Formula	Space group	Case	Theory	Remark	Result
orthorhombic ZnZr₃N	No. 63	-	r2SCAN	-	mean surface energy of the equilibrium morphology 1.916 J m-2; Wulff area ratio A_{hkl}/A_total for the dominant form 26 %; flatness of the equilibrium crystal habit 1.14; elongation of the crystal's equilibrium form 1; ECS sphericity 0.95; formation energy E_f of 5 nm NPs -0.753 eV per atom
AgZn2InO4	I-42m	(110) surface	r2SCAN	-	ionization potential (IP) 6.2 eV
orthorhombic Zr₂MgN₃	No. 62	temperature: 1600	PET-MAD	-	max(αa, αb, αc) − min(αa, αb, αc) for 300–1600 K (MD, universal ML potential) 1.2 ppm/°C
Li2NbO3	Immm	-	r2SCAN	-	formation energy from the elements -2.5 eV per atom
rhombohedral Ti₉MgSc₈B₃₆	No. 166	-	r2SCAN	-	shear modulus 232 GPa; elastic modulus 516 GPa
orthorhombic ZrCa₂O₄	No. 55	point defect Brᵢ	the study of a defect (r2SCAN, against HSE06's band edges)	-	defect formation energy E_f (EF at midgap, most favorable chemical potentials) 4.51 eV; interstitial E_f at EF = Eg/2 (elemental chemical potential) 3.43 eV
orthorhombic MoMnN₂(114) surface	No. 57	-	r2SCAN	-	surface energy σ 2.3 J m-2
thortveitite-type cadmium pyrovanadate	-	-	r2SCAN	-	net magnetization 0.0 μ_B/atom
monoclinic CdAg₂SiTeSe₃	No. 8	point defect Alᵢ	a hydrogen-like model (on r2SCAN+rVV10's band mass)	a hydrogen-like estimate	donor CTL below the CB minimum 0.02 eV
monoclinic Ru₁₈Sc₂₆Li₉	No. 8	-	a learned potential, on a structure that the potential relaxed and DFT didn't	-	mean atomic volume of the structure optimised with a machine-learned potential and not with DFT 18.42 Å3/atom; ΔEf with both energy and relaxation from an ML potential instead of DFT -0.376 eV per atom; MLP-predicted formation energy with respect to competing phases for a structure relaxed by the MLP only, without DFT 70 meV per atom
cubic MgTb₃₂Po₃₁	No. 221	-	r2SCAN+rVV10	4f moments left out	net magnetization 0.0 μ_B/atom
orthorhombic ZnNi₂Ce₂	No. 71	-	r2SCAN	-	site magnetic moment (max.) 0.63 μ_B; magnetization 0.00 T; absolute value of the spin polarization at EF 0.00 %; magnetic energy difference ΔE = E_other − EFM (lowest-energy other order) -5 meV per magnetic atom
monoclinic Pb₅TeO₈(100) surface	No. 14	-	r2SCAN	on (100), nearest to O	kinetic barrier to dissociation of surface-bound H₂ with the r2SCAN meta-GGA 0.41 eV; energy barrier for dissociating gaseous H₂ on the surface (r²SCAN) 0.323 eV; r2SCAN transition-state energy for H₂ dissociation 0.32 eV
orthorhombic ZnPt₅Mn₂	No. 55	-	r2SCAN	-	shear modulus 82 GPa; elastic modulus 216 GPa
monoclinic Cu₃BaSi₂(100) surface	No. 12	-	r2SCAN	-	surface energy σ 0.8 J m-2
triclinic Ga₃Fe₃Si₂	No. 2	-	r2SCAN	-	calculated density 7.01 g/cm³; energy relative to competing phases 154 meV per atom; energy of cohesion 4.02 eV per atom; density of states at the Fermi level 0.32 per eV per atom